Calculated properties

formula & space group & system & method & remark & result \\
\hline
wurtzite GaN with Si replacing Ga at the 180° domain wall on (11-20) & - & armchair inversion domain boundary, charge state +1, one defect per 114 Å² of wall area & LDA on r2SCAN+rVV10 geometries & not checked against measurements; uncorrected for its images' field, which can attract the wall & defect–domain-wall binding energy (positive = attractive) 0.124 eV; absolute difference in defect energy between the two domains 0.000 eV \\
Ru & P63/mmc, hexagonal & Ta randomly substituted for Ru, c = 12.0/100 per lattice site & LDA on PBEsol geometries & - & g(E_F), electronic density of states per atom at the Fermi level 0.81 states/(eV atom) \\
F-terminated m-HfO2(-111) (18.3 F nm⁻²) & - & C atom (bonded to 2 O and C) of intact adsorbed CF3COOH, surface concentration Γ = 0.76 nm⁻² & HSE06 ΔSCF on r2SCAN+rVV10 geometries & its lab check passed, but had no case like this; the surface is metastable, as it has a lower form; a bond of the surface opens; less sure, as electrons probably drifted into a level that the hole pulls down & C 1s binding energy (referenced to the vacuum level of the adsorbate-free surface, calibrated to one measured line) 297.08 eV \\
C & Fd-3m & interstitial Li, neutral, 1 unpaired electron & r2SCAN + T-matrix and Boltzmann transport & this method missed its lab check; leaves out scattering by the defect's spin or reorientation & lattice thermal conductivity (LTC) with 1 × 10^17 defects/cm^3 at T = 300 K 2330 W/(m K); phonon thermal conductivity at 300 K and a defect density of 1 × 10¹⁸ cm⁻³ 2270 W/(m K); k_L (300 K, defect conc. 1e19 cm⁻³) 1860 W/(m K); lattice contribution to the thermal conductivity at 300 K with 1 × 10²⁰ defects per cm³ 988 W/(m K); k_L (300 K, defect conc. 1e21 cm⁻³) 446 W/(m K) \\
amorphous InGaZnO4 with 6.9 OH/nm² & - & reaction O-BCl2* + H2O → O-BCl(OH)* + HCl (co-reactant's ligand exchange; following O-H* + BCl3 → O-BCl2* + HCl; the grafted B is bonded to one O and one OH of the surface), A = 1.16 nm² per surface cell & HSE06-D3(BJ)//r2SCAN+rVV10 & not checked against measurements; one patch of a glass that a learned potential made; the starting surface has a lower form & reaction energy ΔE, separated reactants → separated products, at the most favorable site found -0.28 eV \\
SiH2I2 adsorbed on Ru/Si-terminated CsCl-type RuSi(110) precovered with 16.5 Ru per nm² & - & in-plane cell area 0.97 nm² & RPBE//rev-vdW-DF2 & the same calculation in rev-vdW-DF2 missed its lab check on clean surfaces; the program warned about an electronic state; an adsorbed state may be short-lived; it may split as it lands; it binds differently on the clean surface & adsorption energy difference from the bare surface (positive if weaker) 0.46 eV \\
bare Ir(111) surface & - & band of the symmetric Ir-O stretch of OH bonded to two Ir (one mode per cell) at the reacting site before the step OH* → O* + H* (earlier: OH is adsorbed alone), in-plane cell area of 1.0 nm² & DFT-PBEsol & such values missed their lab check in r2SCAN+rVV10 & harmonic vibrational wavenumber ν̃ 437 cm-1 \\
reaction Rh(acac)(cod)* → Rh(acac)* + cod* on Rh(211) precovered with 11.2 B per nm² & - & 1.78 nm² cell, acac: acetylacetonate, cod: 1,5-cyclooctadiene & harmonic transition-state theory on rev-vdW-DF2 & this method missed its lab check on clean surfaces' barriers; the barrier may be far too high, as the path may not begin at the reactant's lowest pose; DFT didn't follow the whole path; may be too fast, as any rise to the separated fragments isn't counted & log10 of the reactive uptake coefficient per gas-surface collision at T = 300 °C 0.0 \\
the first transition state in the aqueous cleavage of the Si-O bond of Si(OH)F2-OSiH3 (a cluster model of SiO2) by H3PO4 & - & 6 further explicit waters, etchant at 1 mol/L, associative path; at this point: Si-O forms & B3LYP-D4/C-PCM & - & Si–O_LG distance (LG: leaving group) 1.616 Å; absolute value of the imaginary frequency 143 cm-1; Si-O distance (forming bond) 2.223 Å; angle θ between the incipient bond and the bond to the leaving group (LG) 84 ° \\
(101) surface of α-cristobalite SiO2 with 4.9 Q³ silanols/nm² & - & band of the Hf-O stretch of OH bonded to Hf (one mode per cell) at the reacting site before the step O-HfCl2(OH)* + H2O → O-HfCl(OH)2* + HCl (earlier: HfCl4 binds at O-H and loses Cl as HCl, then H2O replaces the grafted group's Cl with OH, releasing HCl), in-plane cell area of 1.6 nm² & DFT-PBEsol & such values missed their lab check in r2SCAN+rVV10; less sure, as it couples to atoms that were held & harmonic vibrational wavenumber ν̃ 561 cm-1 \\
MgZnO2 & Pmc21, orthorhombic & N_O, ordered alloy structure, 2a position with a local environment of 2 Mg and 2 Zn at distances averaging 1.98 Å, growth conditions minimizing the defect formation energy, μ − μ(element) = -1.03 eV for N and -3.28 eV for O & r2SCAN with HSE06 band edges & the host itself is unstable; the chemical potentials are unsure; an unsure finite-size correction; not checked against measurements & ΔE_f(q = +5) with the Fermi energy at the VBM 1.31 eV; ΔE_f(q = +3) with the Fermi energy at the VBM 0.65 eV \\
gaseous HgI2 in the saturated vapor over solid HgI2 & - & sheet structure in P42/nmc, primitive cell of 8 formula units & r2SCAN+rVV10//rev-vdW-DF2 & the same calculation in rev-vdW-DF2 missed its lab check on differences between like compounds; melting and decomposition are ignored & vapor mole fraction y_i at P_sat = 1 Torr 1 \\